When a C atom (in CH3O; bonded to 3 H and O, and to La of the surface) of reacted MeOH (split into CH3O (on La) and H (on La and O)) on bare hexagonal La₂O₃(0001) surface (0.83 nm⁻² coverage) is calculated with HSE06 ΔSCF on r2SCAN+rVV10 geometries (remark: not checked against measurements; other products may be lower; a little less sure, as it converged slowly), the C 1s binding energy shift relative to C bonded to 3 H and O in gas-phase methanol is -1.70 eV.